1. Fe2Ta2Te5Se in Pm: DFT-r2SCAN (remark: doubtful: it includes the strain energy of another functional's geometry) energy of mixing from FeTaTe3 and FeTaSe3 in the P21/m structure 6.938 meV/atom